DFT results

| formula | space group | case | theory | remark | result |
|---|---|---|---|---|---|
| GeTiO4 | Cc | -1% biaxial strain in the (100) plane | SevenNet-0 (machine-learned potential) | - | strain energy 0.210 meV atom⁻¹; avg. in-plane stress (+ = tension) -0.127 GPa |
| rock-salt InAs | Fm-3m | -4.5% uniaxial strain along [110] | r2SCAN | doubtful | strain energy 13.53 meV atom⁻¹ |
| GaAlN2 | I-42d | +1.6% biaxial strain in the (100) plane | MS-B86bl | - | strain energy 5.042 meV atom⁻¹; avg. in-plane stress (+ = tension) 3.710 GPa |
| AlAsSiSe | P3m1 | +1% uniaxial strain along [11-20] | rVV10 | - | strain energy 0.739 meV atom⁻¹; σ_uniaxial (tensile > 0) 0.938 GPa |
| rhombohedral GaBP2 | R3m | +3% uniaxial strain along [1-100] | r2SCAN+D3(BJ) | - | strain energy 8.421 meV atom⁻¹; σ_uniaxial (tensile > 0) 5.667 GPa |
| rhombohedral Ga5N2As2Sb | R3m | +2% biaxial strain in the (0001) plane | SevenNet-0 (machine-learned potential) | - | strain energy 5.041 meV atom⁻¹; avg. in-plane stress (+ = tension) 2.060 GPa |
| KRbTl2O2 | Cm | -0.8% biaxial strain in the (010) plane | r2SCAN | - | strain energy 0.500 meV atom⁻¹; avg. in-plane stress (+ = tension) -0.407 GPa |
| tetragonal perovskite barium metatitanate | - | -2.4% biaxial strain in the (110) plane, other dimensions held | PBEsol | - | strain energy 16.38 meV atom⁻¹; avg. in-plane stress (+ = tension) -9.307 GPa |
| Sc2ZrIn | P4/mmm | -2% biaxial strain in the (001) plane | HSE06 | doubtful | strain energy 3.980 meV atom⁻¹ |
| rhombohedral Zn2Ga3AlO8 | R-3m | +1.5% biaxial strain in the (0001) plane | SevenNet-l3i5 (machine-learned potential) | - | strain energy 5.115 meV atom⁻¹; avg. in-plane stress (+ = tension) 5.078 GPa |
| orthorhombic silicon(IV) sulfide | Ibam | -1.5% uniaxial strain along [100] | PBEsol+D3(BJ) | doubtful: it relaxed to a cell whose proportions differ from the given one's by over 8% | strain energy 0.128 meV atom⁻¹; σ_uniaxial (tensile > 0) -0.073 GPa |
| cubic gallium mononitride | - | +2.4% shear strain between [110] and [001] | SevenNet-0+D3(BJ) (machine-learned potential) | - | strain energy 2.616 meV atom⁻¹; shearing stress 3.032 GPa |
| monoclinic MgZnPbSnS4 | P2/m | -1.2% uniaxial strain along [010] | r2SCAN+rVV10 | - | strain energy 0.687 meV atom⁻¹; σ_uniaxial (tensile > 0) -0.877 GPa |
| rhombohedral YGaCO | R-3m | -4.5% uniaxial strain along [1-100], other dimensions held | CHGNet 0.3.0 (machine-learned potential) | - | strain energy 18.32 meV atom⁻¹; σ_uniaxial (tensile > 0) -9.919 GPa |
| wurtzite magnesium selenide | - | -0.75% uniaxial strain along [11-20] | SevenNet-0+D3(BJ) (machine-learned potential) | - | strain energy 0.196 meV atom⁻¹; σ_uniaxial (tensile > 0) -0.323 GPa |
| hcp titanium | - | +0.5% uniaxial strain along [11-20] | GFN1-xTB (tight binding) | - | strain energy 0.363 meV atom⁻¹; σ_uniaxial (tensile > 0) 0.820 GPa |